Task: estimate the DFT (PBEsol) result for Si-doped Σ5 (310)[001] symmetric tilt grain boundary in fcc Al (0.99 solutes per nm² of boundary) (remark: the same calculation in r2SCAN missed its lab check).
Answer: segregation energy from its most stable site in bulk Al (negative if bound) (most stable site) -0.21 eV